monoclinic SnGeSe2 (P2_1/c) was studied in MACE-MPA-0 (machine-learned potential) (remark: doubtful: it includes the strain energy of another functional's geometry), where its E_f equals -0.3 eV per atom.

Within PBEsol+SOC, CrRh3 (Pm-3m) (-2% biaxial strain in the (001) plane) is found to have a net spin moment of 0.3 Bohr magnetons per atom.

monoclinic As6S2Te7 (C2/m) was studied in r2SCAN+D3(BJ) (remark: doubtful: the gap is so narrow that the bands may be inverted), where its CBM effective mass equals 0.17 m0.

Within HISS, orthorhombic Ir4V2Ti2ScY (C222) (biaxial ε∥ = -4.5%, (001) plane) is found to have a volume per atom of 17 Å³ per atom.